Computed values

When NaPdAl4As2 (sodium palladium aluminum arsenide) in R-3m is calculated with r2SCAN, the density is 4.03 g/cm³, the energy above competing phases is -11 meV/atom, the cohesive energy is 3.80 eV/atom and the states at Fermi level is 0.10 per eV per atom.
When Cr1 Li1 Ni1 O8 P2 in Cm (temperature: 300) is calculated with r2SCAN+U (remark: without scattering by spins), the lattice thermal conductivity in its best direction at 300 K by the Boltzmann equation in r2SCAN+U is 11.11 W/(m K), the mean lattice thermal conductivity with one isotope of each element at 300 K by the Boltzmann equation in r2SCAN+U is 9.72 W/(m K), the lattice thermal conductivity along a at 300 K by the Boltzmann equation in r2SCAN+U is 10.71 W/(m K), the lattice thermal conductivity along b at 300 K by the Boltzmann equation in r2SCAN+U is 10.78 W/(m K) and the lattice thermal conductivity along c at 300 K by the Boltzmann equation in r2SCAN+U is 7.37 W/(m K).
We ran r2SCAN+U on Pr2CoTiO6 in P21/c (remark: 4f moments left out) and found that its net magnetic moment is 0.00 μB per atom.
When Nb6V3O11 (niobium vanadium oxide) in P-3m1 is calculated with r2SCAN, the density is 6.47 g/cm³, the energy above competing phases is 23 meV/atom and the cohesive energy is 6.61 eV/atom.
When Hg3 S2 Se1 in Pnma is calculated with r2SCAN+rVV10, the density is 7.63 g/cm³, the energy above competing phases is 67 meV/atom and the cohesive energy is 2.03 eV/atom.
We ran Slack's formula on r2SCAN's elastic constants on vanadium oxytrifluoride in I41/a and found that its lattice thermal conductivity at 300 K by Slack's formula is 0.8 W/(m K).
We ran r2SCAN+rVV10 on Zr2Te3 (zirconium telluride) in R-3 and found that its density is 6.62 g/cm³, its energy above competing phases is 2 meV/atom, its cohesive energy is 4.97 eV/atom and its states at Fermi level is 0.43 per eV per atom.
When an ordered Mg0.5Zn0.5Te0.5Se0.5(10-14) slab in R3m is calculated with r2SCAN+rVV10, the surface energy is 0.68 J/m².
We ran Boltzmann equation in PET-OMat, on a structure that the potential relaxed and DFT didn't on CuPtO2 (copper platinum oxide) in Pmna (temperature: 300, grain: 50) and found that its mean lattice thermal conductivity in grains of 50 nm at 300 K by the Boltzmann equation in a learned potential is 9.83 W/(m K).
When NiHfO3 in R-3 is calculated with r2SCAN+U, the lowest optical vibration at Γ is 128 cm⁻¹.
When ε-vanadyl phosphate in Cc is calculated with r2SCAN, the bulk modulus is 58 GPa.
We ran r2SCAN on the (151) surface of CaPb5 in Cmmm and found that its work function is 3.74 eV.
When Ba3 Ca2 Ge2 N6 in C2/m is calculated with r2SCAN, the volume is 18.0 Å³ per atom.
When an Ag1 Hg2 O4 P1(1 1 0) slab in Pbam is calculated with r2SCAN, the ionization potential is 6.40 eV.
We ran r2SCAN+rVV10 on magnesium telluride in Pnnm and found that its density is 3.74 g/cm³ and its cohesive energy is 3.15 eV/atom. When MgTe (phase not stated) is measured, the cohesive energy is 132 kcal/mol (four-coordinate structure). When MgTe (wurtzite, P63mc) is measured, the density is 3.85 g/cm³.
We ran r2SCAN on PdBe4B (palladium beryllium boride) in R3m (spin-orbit: if heavy) and found that its resistivity at 300 K of a square wire 8 nm wide in r2SCAN, with any correction for spin-orbit coupling is 35.0 μΩ cm.